- monoclinic BiCrFO4(20-1) slab in C2/m, top layer O, then Bi, from the bulk band edges: r2SCAN valence band maximum below the vacuum level 7.18 eV
- triclinic C2CoO6Sr(011) slab in P-1, top layer O, then O and C, from the bulk band edges: HSE06 valence band maximum below the vacuum level 6.50 eV
- orthorhombic BaMnSe3Sr(101) slab in Pnma, top layer Sr, then 2 Se and BaSe, from the bulk band edges: HSE06 valence band maximum below the vacuum level 3.89 eV
- rhombohedral Co2Sn3Te3(01-12) slab in R-3, top layer Te, then Sn3Te2, from the bulk band edges: HSE06 valence band maximum below the vacuum level 4.86 eV
- rhombohedral O3TiV(0001) slab in R-3, top layer V, then 3 O, from the bulk band edges: r²SCAN+U valence band maximum below the vacuum level 3.38 eV
- A-site-ordered perovskite Cu3Fe4O12Y(100) slab, top layer half a layer of Fe, then 2 O, from the bulk band edges: r²SCAN+U valence band maximum below the vacuum level 6.58 eV
- T-yttrium orthotantalate(112) slab in I4_1/a, top layer O, then 2 O, from the bulk band edges: HSE06 valence band maximum below the vacuum level 8.58 eV
- monoclinic Br2Hg2S2Sn(100) slab in P2_1/c, top layer Br, then SnS, from the bulk band edges: HSE06 valence band maximum below the vacuum level 6.16 eV
- K3Zr(SO4)F5·H2O in P21/c, (010) surface, ending in O (out of SO2) over H, O, SO (out of SO2), H, O, O, 2 K, F, K, ZrF2, F, F, F, F, ZrF2, K, F, 2 K, O, O, H and SO2, from the bulk band edges: r2SCAN valence band maximum below the vacuum level 7.64 eV
- monoclinic B3H3O7Zn(010) slab in P2_1/c, top layer B, then OH, from the bulk band edges: r2SCAN valence band maximum below the vacuum level 7.26 eV
- orthorhombic As4Ca3Ga2(010) slab in Pnnm, top layer Ca, then As, from the bulk band edges: r2SCAN valence band maximum below the vacuum level 2.92 eV
- Ba2Cu2ThS5 in C2/m, (001) surface, ending in half a plane of S over BaS, from the bulk band edges: r2SCAN valence band maximum below the vacuum level 5.74 eV
- triclinic C4H14Br4N2Pb(001) slab in P-1, top layer half a layer of Pb, then 2 Br, from the bulk band edges: r²SCAN+rVV10 valence band maximum below the vacuum level 5.38 eV
- Ba6Si2O in P21/c, (001) surface, ending in half a plane of O over 2 Ba, from the bulk band edges: r2SCAN valence band maximum below the vacuum level 2.15 eV
- monoclinic CuIrO6Zn2(10-2) slab in P2_1/c, top layer half a layer of Cu, then O, from the bulk band edges: HSE06 valence band maximum below the vacuum level 6.62 eV
- orthorhombic lanthanum indium oxide(001) slab in Pnma, top layer 2 O, then O, from the bulk band edges: HSE06 valence band maximum below the vacuum level 6.36 eV